Calculated properties

## SiO2/Si0.75Ge0.25(001) stack with the Si0.75Ge0.25 coherently strained to silicon, Si vacancy (charge -1; spin moment 1 μB; 8.9 Å into the Si0.75Ge0.25 from the interface; nearest its centre are Si at 1.5 Å, Si at 2.0 Å and Si at 2.1 Å) in a stack
PBEsol on HSE06 geometries results
remark: atoms' shifts narrowly missed their lab check; one small model of the interface; the alloy is an ordered stand-in
initial-state contribution to the defect-induced Si 2p binding-energy shift of an atom 1.5 Å from the defect's center: 0.62 eV
initial-state contribution to the defect-induced Si 2p binding-energy shift of an atom 2.0 Å from the defect's center: -0.23 eV
initial-state contribution to the defect-induced Si 2p binding-energy shift of an atom 2.1 Å from the defect's center: -0.25 eV
initial-state contribution to the defect-induced Ge 2p binding-energy shift of an atom 2.3 Å from the defect's center: -0.33 eV
initial-state contribution to the defect-induced Si 2p binding-energy shift of an atom 3.5 Å from the defect's center: -0.18 eV
change in Ge 2p binding energy on introducing the defect (initial-state model, single atom, lower in value of 2 kinds of site 3.6 Å from the defect centre): -0.38 eV

## HfO2/SiO2 on Si0.5Ge0.5(001) pseudomorphically strained to Si, Si dangling bond (backed by one Ge, one O and one Si) with added OH (charge 0; 0.2 Å into the amorphous SiO2 from the Si0.5Ge0.5/SiO2 interface at the channel's upper face; nearest its centre are O at 0.5 Å, H at 1.0 Å and Si at 1.3 Å) in a stack
PBEsol on HSE06 geometries results
remark: atoms' shifts narrowly missed their lab check; one small model of the interface; the alloy is an ordered stand-in
initial-state contribution to the defect-induced Si 2p binding-energy shift of an atom 4.8 Å from the defect's center: -0.03 eV

## SiO2/4H-SiC stack with (0001) and (000-1) interfaces, Si vacancy (charge +2; 3.8 Å into the 4H-SiC from the interface at the C face (000-1) of 4H-SiC; nearest its centre are C at 0.5 Å, C at 1.6 Å and C at 1.6 Å) in a stack
PBEsol on HSE06 geometries results
remark: atoms' shifts narrowly missed their lab check; one small model of the interface; atoms move off their sites
defect-induced ΔEB(Si 2p) (initial state, averaged over 2 atoms 3.1 Å from the defect center): 0.95 eV
change in Si 2p binding energy on introducing the defect (initial-state model, single atom, lower in value of 2 kinds of site 3.2 Å from the defect centre): 0.93 eV
defect-induced Si 2p core-level binding energy shift (initial-state approximation, mean of 3 atoms at 3.2 Å from the defect centre, higher-valued of 2 groups there): 1.24 eV
initial-state contribution to the defect-induced C 1s binding-energy shift of an atom 3.5 Å from the defect's center: 1.00 eV

## Si3N4 on Si(001), Si vacancy (charge -1; spin moment 1 μB; 3.8 Å into the Si from the interface; nearest its centre are Si at 2.1 Å, Si at 2.2 Å and Si at 2.3 Å) in a stack
PBEsol on HSE06 geometries results
remark: atoms' shifts narrowly missed their lab check; one small model of the interface; atoms move off their sites
defect-induced chemical shift of the silicon 2p binding energy (initial state, one atom, higher-valued of 2 environments at 3.6 Å from the defect centre): -0.21 eV
defect-induced ΔEB(Si 2p) (initial state, averaged over 3 atoms 3.8 Å from the defect center): -0.33 eV
defect-induced ΔEB(Si 2p) (initial state, averaged over 2 atoms 3.9 Å from the defect center): -0.24 eV
initial-state contribution to the defect-induced Si 2p binding-energy shift of an atom 4.0 Å from the defect's center: 0.13 eV
defect-induced Si 2p core-level binding energy shift (initial-state approximation, mean of 2 atoms at 4.1 Å from the defect centre, lower-valued of 2 groups there): -0.29 eV
defect-induced chemical shift of the silicon 2p binding energy (initial state, one atom, higher-valued of 2 environments at 4.1 Å from the defect centre): -0.13 eV

## SiO2/Si3N4, Si dangling bond (backed by three N) with added Br (charge 0; 2.6 Å into the amorphous Si3N4 from the interface; nearest its centre are Br at 1.1 Å, Si at 1.1 Å and N at 2.3 Å) in a stack
PBEsol on HSE06 geometries results
remark: atoms' shifts narrowly missed their lab check; one small model of the interface
initial-state contribution to the defect-induced Si 2p binding-energy shift of an atom 1.1 Å from the defect's center: 0.79 eV
change in N 1s binding energy on introducing the defect (initial-state model, single atom, lower in value of 2 kinds of site 2.3 Å from the defect centre): 0.12 eV
defect-induced chemical shift of the nitrogen 1s binding energy (initial state, one atom, higher-valued of 2 environments at 2.3 Å from the defect centre): 0.18 eV
initial-state contribution to the defect-induced N 1s binding-energy shift of an atom 2.4 Å from the defect's center: 0.18 eV
initial-state contribution to the defect-induced O 1s binding-energy shift of an atom 2.9 Å from the defect's center: -0.13 eV
initial-state contribution to the defect-induced Si 2p binding-energy shift of an atom 3.0 Å from the defect's center: 0.00 eV

## Hf0.5Zr0.5O2/SiO2 gate stack on Si(001), Si dangling bond (backed by three Si) (charge -1; 0.2 Å into the Si from the Si/SiO2 interface at the channel's upper face; nearest its centre are Si at 0.0 Å, Si at 2.4 Å and Si at 2.4 Å) in a stack
PBEsol on HSE06 geometries results
remark: atoms' shifts narrowly missed their lab check; one small model of the interface
initial-state contribution to the defect-induced Si 2p binding-energy shift of an atom 0.0 Å from the defect's center: -0.99 eV
change in Si 2p binding energy on introducing the defect (initial-state model, single atom, lower in value of 2 kinds of site 2.4 Å from the defect centre): -0.53 eV
defect-induced Si 2p core-level binding energy shift (initial-state approximation, mean of 2 atoms at 2.4 Å from the defect centre, higher-valued of 2 groups there): -0.42 eV
initial-state contribution to the defect-induced O 1s binding-energy shift of an atom 3.4 Å from the defect's center: -0.45 eV
initial-state contribution to the defect-induced Si 2p binding-energy shift of an atom 3.7 Å from the defect's center: -0.37 eV
initial-state contribution to the defect-induced Si 2p binding-energy shift of an atom 3.8 Å from the defect's center: -0.37 eV

## SiO2 on Si(111) (model 2), Si dangling bond (backed by three Si, a centre of the Pb family) (charge 0; spin moment 1 μB; 1.6 Å into the Si from the interface; nearest its centre are Si at 0.0 Å, Si at 2.3 Å and Si at 2.3 Å) in a stack
PBEsol on HSE06 geometries results
remark: atoms' shifts narrowly missed their lab check; one small model of the interface
initial-state contribution to the defect-induced Si 2p binding-energy shift of an atom 3.9 Å from the defect's center: 0.00 eV
defect-induced ΔEB(Si 2p) (initial state, averaged over 2 atoms 4.0 Å from the defect center): 0.00 eV
defect-induced ΔEB(O 1s) (initial state, averaged over 2 atoms 4.3 Å from the defect center): 0.00 eV

## HfO2 layer on the (001) surface of silicon, Si dangling bond (backed by three Si) with added Cl (charge 0; at the interface; nearest its centre are Cl at 1.1 Å, Si at 1.1 Å and Si at 2.8 Å) in a stack
PBEsol on HSE06 geometries results
remark: atoms' shifts narrowly missed their lab check; one small model of the interface
initial-state contribution to the defect-induced Si 2p binding-energy shift of an atom 1.1 Å from the defect's center: 0.40 eV
defect-induced ΔEB(Si 2p) (initial state, averaged over 2 atoms 2.8 Å from the defect center): -0.17 eV
initial-state contribution to the defect-induced Si 2p binding-energy shift of an atom 2.9 Å from the defect's center: 0.03 eV
initial-state contribution to the defect-induced O 1s binding-energy shift of an atom 3.2 Å from the defect's center: 0.05 eV
initial-state contribution to the defect-induced Hf 4f binding-energy shift of an atom 3.3 Å from the defect's center: -0.23 eV
change in O 1s binding energy on introducing the defect (initial-state model, single atom, lower in value of 2 kinds of site 3.6 Å from the defect centre): -0.40 eV